Computed values

| crystal | space group | system | theory | calculated Eg [eV] | expt. |
|---|---|---|---|---|---|
| rock-salt NSc | - | (110) biaxial strain, ε = +1.5% | optB88-vdW | 0.00 | unstrained NSc (Fm-3m): band gap = 0.9 eV |
| hexagonal GeMn3 | P6_3/mmc, no. 194 | uniaxially strained by -1.5% along [0001] | hybrid DFT (HSE06) | 0.00 | unstrained GeMn3 (phase not stated): band gap = 0 eV (a metal, no gap) |
| Ga6N3PSb2 | Cm, no. 8 | - | hybrid DFT (HSE06) | 0.00 | - |
| Ni5Ti | Cmmm, no. 65 | - | SOGGA | 0.00 | - |
| AsIn7N2P4 | R3m, no. 160 | uniaxially strained by -1.5% along [11-20] | hybrid DFT (HSE06) | 0.26 | - |
| AuIr2Y3 | P4/mmm, no. 123 | - | BLYP | 0.00 | - |
| CuO | P4_2/mmc, no. 131 | +4.5% biaxial strain in (100), no Poisson relaxation | hybrid DFT (HSE06) | 0.00 | - |
| AcSCl | F-43m | - | DFT (PBEsol) | 3.60 | - |
| Al2AsIn2NSb2 | Fmm2, no. 42 | - | DFT (PBEsol) | 0.00 | - |
| MgTaAu2 | P4/mmm | - | HSE03 | 0.00 | - |
| Al5BiP3Sb | R3m, no. 160 | - | hybrid DFT (HSE06) | 0.26 | - |
| Cd2S3SeZn2 | P1, no. 1 | - | hybrid DFT (HSE06) | 2.19 | - |
| TiSn3C4 | P3m1 | - | TM | 0.87 | - |
| Li3Sb | Fm-3m | +1% biaxial strain in the (001) plane | r2SCAN+D3(BJ) | 1.04 | unstrained Li3Sb (β, Fm-3m): band gap = 1.25 eV |
| Au2Mg3Zn | Cmmm, no. 65 | - | hybrid DFT (HSE06) | 0.00 | - |
| Mg2Zn2S3Te | R3m | +1.5% biaxial strain in the (0001) plane, other dimensions held | r2SCAN+rVV10 | 0.76 | - |